Calculated properties

| Formula | Space group | Case | Theory | Result |
|---|---|---|---|---|
| TiTaC2 | I41/amd | - | HSEsol | average DOS within approximately ±0.4 eV of the Fermi level 0.220 states/eV per atom |
| KReF6 | Fm-3m | - | DFT-r2SCAN | average DOS within approximately ±0.4 eV of the Fermi level 0.524 states/eV per atom; electron spin polarization in an energy window around EF 100 %; max. atomic spin moment ms 1.687 μB |
| Pt4 S1 Se5 Te2 | Pm | neutral vacancy on the tellurium sublattice (VTe) (site 2 of 2), supercell of 24 atoms | r2SCAN+D3(BJ) | average DOS within approximately ±0.4 eV of the Fermi level 0.309 states/eV per atom |
| Ca1 S1 Se1 Y1 | R3m | - | optB88-vdW | average DOS within approximately ±0.4 eV of the Fermi level 0.365 states/eV per atom |